Computed values

Formula	Symmetry	Theory	Result
CsHPO3F	P-1	r2SCAN	ΔHf -2.29 eV atom⁻¹
ScNi12Sn3	P4/mmm	r2SCAN	ΔHf -0.19 eV atom⁻¹
Zr4PtAg	P4/mmm	r2SCAN	stiffness matrix element C11 201 GPa; stiffness matrix element C12 80.0 GPa; stiffness matrix element C13 105 GPa; stiffness matrix element C33 146 GPa; stiffness matrix element C44 70.0 GPa; stiffness matrix element C66 44.5 GPa
HgAgLi3	No. 15	r2SCAN	intraband plasma frequency 6.34 eV; √⟨v_F²⟩ 9.26 ×10⁵ m/s; figure of merit ρ0λ 11.8 ×10⁻¹⁶ Ω m²; lowest Drude plasma frequency 5.59 eV; ωp,max 6.78 eV; resistivity scaling figure of merit ρλ for the best axis 10.4 ×10⁻¹⁶ Ω m²
Al3Cu2IrSc3	No. 189	r2SCAN	shortest Cu–Al bond length 2.54 Å; shortest Ir–Al bond length 2.59 Å; shortest Sc–Ir bond length 2.73 Å
CaLaPdZn	Amm2	r2SCAN	EFG tensor eigenvalue Vzz for Ca 0.71 ×10²¹ V/m²; ηQ(Ca) 0.14; magnitude of the Ca quadrupole coupling constant 0.705 MHz; highest nuclear quadrupole resonance frequency of calcium 0.151 MHz; EFG tensor eigenvalue Vzz for La -3.04 ×10²¹ V/m²; ηQ(La) 0.80
AgAuSn2Te4	P2/m	r2SCAN+rVV10	reflectivity for light of wavelength 450 nm 65 %; reflectivity for light of wavelength 550 nm 56 %; reflectivity for light of wavelength 633 nm 52 %; reflectivity for light of wavelength 650 nm 52 %
IrTi6Te2	No. 189	r2SCAN	intraband plasma frequency 2.80 eV; √⟨v_F²⟩ 2.65 ×10⁵ m/s; figure of merit ρ0λ 17.9 ×10⁻¹⁶ Ω m²; lowest Drude plasma frequency 1.71 eV; ωp,max 4.20 eV; resistivity scaling figure of merit ρλ for the best axis 8.02 ×10⁻¹⁶ Ω m²